* rutile rhodium(IV) oxide: DFT-r2SCAN interband ε2 (0.5 eV) 15, interband ε2 (0.75 eV) 12, interband ε2 (1 eV) 9.3, interband ε2 (1.25 eV) 11, interband ε2 (1.5 eV) 8.8, interband ε2 (2 eV) 3.4
* Y6IrS5 in C2/m: DFT-r2SCAN interband ε2 (3 eV) 5.3, interband ε2 (5 eV) 6.5
* SrGa7 in C2/m: DFT-r2SCAN interband ε2 (3 eV) 19, interband ε2 (5 eV) 3.8
* Na6BaHg2 in P4/mmm: DFT-r2SCAN interband ε2 (3 eV) 0.99, interband ε2 (5 eV) 1.4
* Ta4Nb3Zn in P4/mmm: DFT-r2SCAN interband ε2 (3 eV) 17, interband ε2 (5 eV) 16
* Fe2RhAu in I4/mmm: DFT-r2SCAN interband ε2 (3 eV) 16, interband ε2 (5 eV) 5.4
* Nb2Ge in I4/mmm: DFT-r2SCAN interband ε2 (3 eV) 16, interband ε2 (5 eV) 9.7
* Y3Se4 in C2/m: r2SCAN+rVV10 interband ε2 (0.5 eV) 11, interband ε2 (0.75 eV) 12, interband ε2 (1 eV) 5.8, interband ε2 (1.25 eV) 4.2, interband ε2 (1.5 eV) 3.1, interband ε2 (2 eV) 1.0